When a Zr atom (bonded to 7 O at 2.01 to 2.72 Å; 3.9 Å from the defect's centre; 1.6 Å into the amorphous ZrO2 from the interface) at interstitial H (charge +1; 1.6 Å into the amorphous Al2O3 from the interface) in a stack of amorphous ZrO2 on amorphous Al2O3 is calculated with r2SCAN ΔSCF on HSE06 geometries (remark: atoms' shifts narrowly missed their lab check; one small model of the interface), the Zr 3d chemical shift from the average binding energy in the bulk-like region of the amorphous ZrO2 in the absence of the defect is 0.45 eV.
When a free-standing 0.85 nm diameter [0001] nanowire of Co in P6_3/mmc (22 atoms/cell) is calculated with RPBE on rescaled PBEsol geometries (remark: not checked against measurements), the excess energy with respect to bulk at 0 K is 0.726 eV per atom and the effective surface energy γ_eff at 0 K (excess energy per nominal area) is 2.29 J/m2.
When the etch step (*O)2SiF2 + PF3(g) → (*O)SiF3 + *OPF2 (PF3 breaking the Si-O back bond) on α-quartz SiO2(0001) with a geminal silanol density of 9.7 nm⁻² (in-plane cell area of 1.44 nm²) is calculated with r2SCAN+rVV10, the length of the newly formed Si–F bond in the product is 1.57 angstrom and the length of the newly formed O–P bond in the product is 1.60 angstrom.
We ran B3LYP-D4/C-PCM on Ge-O bond breaking by H3PO4(aq) in GeO2 modeled as a GeCl3-OGeH3 cluster (3 extra explicit H2O, [etchant] = 1 M, associative pathway) (remark: this method missed its lab check) and found that its Gibbs free energy increase at 25 °C between the two points that define the ωB97M-V barrier is 52.1 kJ mol⁻¹.
When an adlayer of CO on Si-terminated IrSi(011) (axes b < a < c) (A = 1.57 nm²) is calculated with optB88-vdW//rev-vdW-DF2 (remark: not checked against measurements; the surface itself rearranges; at best metastable in rev-vdW-DF2; a forced packing, past saturation), the mean adsorption energy per adsorbate at 15.3 per nm² (negative values mean binding) is -0.36 eV.
When an O vacancy with 2 N in place of 2 O beside it near the interface of amorphous Al2O3 on amorphous InGaZnO4 (distance from interface 1 into the amorphous InGaZnO4: 2.4 Å) is calculated with HISS (remark: one site in one model; a metastable level in HSE06; the glass itself may hold the carrier; a nearby site is lower; a lower state of another sort isn't counted; the defect moves or rebonds away from this site; includes a wider rearrangement of the stack; the same calculation in HSE06 missed its lab check), the (+3/+2) charge transition level above the VBM of amorphous InGaZnO4 is 3.20 eV.
When an In atom (bonded to 5 O at 2.09 to 2.23 Å) (the lower in coupling of 2 such) in amorphous indium gallium zinc oxide with an atomic ratio of In:Ga:Zn = 2:2:1 (pristine, quenched model 5) is calculated with r2SCAN meta-GGA (remark: such values missed their lab check, which had only other elements; a learned potential made the glass; the sign means little, as η is near 1), the ¹¹⁵In nuclear quadrupole coupling constant (C_Q) is 171 MHz and the quadrupolar asymmetry parameter ηQ is 0.96.
We ran HSE06 on r2SCAN geometries on GaAs (space group F-43m) doped with Be to 1.4×10²¹ cm⁻³ (6.25% substitution of Ga) (periodic dopants in charge state q = 0, undoped lattice parameters from r2SCAN, w/o SOC) (remark: not checked against measurements) and found that its L-valley energy relative to the conduction band minimum in the undoped host is 0.414 eV and its L-valley energy shift with respect to the CB edge due to doping is -0.044 eV.
We ran transition-state theory on HSE06-D3(BJ)//r2SCAN+rVV10 on the reaction [C5H7O2]* + HfCp2Me2 → Me* + [C5H7O2]Hf(C5H5)2Me (HfCp2Me2 = bis(cyclopentadienyl)dimethylhafnium) at a full inhibitor layer of acetylacetone (enol) (bound by Hacac + NH2* → C5H7O2* + NH3; 3.4 per nm²), less one molecule per cell, on amorphous Si3N4 with surface densities of 4.3 NH2 and 4.3 NH per nm² (surface cell area 1.16 nm², p = 10 Pa) (remark: not checked against measurements; from a constrained structure, not a true saddle; its edge-sharing tetrahedra may be unusually reactive; one patch of a glass that a learned potential made; the slab has a lower form; with estimated vibrations) and found that its log10 k_fwd (k_fwd in s⁻¹, adsorbed reactant) at 250 °C is -33.0.
We ran scalar-relativistic r2SCAN on a neutral F atom interacting with a neutral Ta atom in vacuum (lowest of the calculated electronic states) and found that its energy of the next electron configuration found above the lowest at 1.2 Å separation is 0.81 eV, its energy of the next electron configuration found above the lowest at 1.3 Å separation is 0.82 eV, its energy of the next electron configuration found above the lowest at 1.4 Å separation is 0.84 eV and its energy of the next electron configuration found above the lowest at 1.5 Å separation is 0.81 eV.
When gas-phase dissociative attachment (e + CF3CHF → CHF + CF3⁻) (parent molecule: 1,2,2,2-tetrafluoroethyl radical) is calculated with PBE0-D3(BJ)//ωB97X-D3(BJ) (remark: not checked against measurements), the minimum energy thermochemically required for the reaction at 0 K is 2.57 eV.
We ran r2SCAN meta-GGA on a Zn atom (neighbours O at 1.97, 2.02 and 2.07 Å; H at 1.61 Å; nearest metal Zn at 2.90 Å; 1.61 Å from the defect) at interstitial H (charge -1; as H on metal; nearest metals Zn at 1.6 Å, Zn at 1.9 Å, In at 2.9 Å, Zn at 3.0 Å and Zn at 3.0 Å) in amorphous indium-zinc oxide (1:3 In:Zn) (remark: such values missed their lab check; a learned potential made the glass; usually not the lowest form at this charge) and found that its ⁶⁷Zn quadrupolar coupling constant C_Q is -15.2 MHz and its quadrupolar asymmetry parameter ηQ is 0.42.
We ran r2SCAN+rVV10//rev-vdW-DF2 on the reaction SiH2N(C(CH3)(NCH3))(CH3)* → SiHN(C(CH3)(NCH3))(CH3)* + H* on Ni(111) (remark: not checked against measurements) and found that its reaction energy relative to isolated adsorbed species, without coadsorbate interactions is -0.20 eV.
When m-phase HfO2 with P21/c symmetry (in-plane cell vectors of the polar phase's (111) plane scaled by +1% biaxial strain, own orientation of lowest energy) is calculated with r2SCAN meta-GGA (remark: not checked against measurements), the ΔE relative to the polar Pca2_1 film is 22.7 meV per formula unit.
We ran r2SCAN meta-GGA on a free-standing 0.46 nm diameter [100] nanowire of Al3Sc in Pm-3m (4 atoms per repeat, as Al3Sc) (remark: not checked against measurements; magnetic here, unlike the bulk, perhaps spuriously) and found that its excess energy with respect to bulk at 0 K is 1.683 eV per atom and its effective surface energy γ_eff at 0 K (excess energy per nominal area) is 1.82 J/m2.
We ran r2SCAN molecular dynamics on the recoil ejection of NH2 from the surface of Si(100)-(2×1), with one NH2 and one H on each dimer, and every NH2 on the same side of the row (kick along the outward normal to the group NH2 as a whole, which has 1 N-Si bond to the surface and whose N lies 0.61 Å below the highest atom, 1.18 nm² cell at 0 K, one trajectory after a recoil of 4.814 eV) and found that its max. displacement in the slab as the NH2 group gets clear is 0.39 angstrom.